Computed values

α-Al2O3, Fe interstitial defect, spin-polarized, total moment 1 μB at charge state -1 and 2 μB at charge state -2 by r2SCAN meta-GGA (remark: one charge is never the lowest (negative U); the spin is unsure; a lower electronic state was found; from an extrapolated curve; such values missed their lab check) => Franck–Condon relaxation energy in charge state -2 after a vertical transition from charge state -1 2.29 eV
4H-SiC (P63mc), vanadium (V, which isn't a vacancy) on Si's site next to interstitial H, on the quasi-cubic site of Si, net spin 1 μB at charge -1 and 2 μB at charge -2 by HISS (remark: such values missed their lab check) => Franck–Condon relaxation energy in charge state -1 after a vertical transition from charge state -2 0.40 eV, Huang–Rhys factor in charge state -1, starting from the geometry of charge state -2 4.4, effective phonon energy at charge -1, -1/-2 configuration coordinate 84 meV, Franck–Condon relaxation energy in charge state -2 after a vertical transition from charge state -1 0.40 eV, Huang–Rhys factor in charge state -2, starting from the geometry of charge state -1 4.5, effective phonon energy at charge -2, -1/-2 configuration coordinate 82 meV
Si, Te at a substitutional site adjacent to Bi at a substitutional site, spin-polarized, total moment 1 μB at charge state +2 and 0 μB at charge state +1 by HSE06 hybrid DFT (remark: one charge is never the lowest (negative U); it has rearranged away from the named sites; the pair isn't bound at some charges; such values missed their lab check) => Franck–Condon relaxation energy in charge state +2 after a vertical transition from charge state +1 0.39 eV, Franck–Condon relaxation energy in charge state +1 after a vertical transition from charge state +2 0.49 eV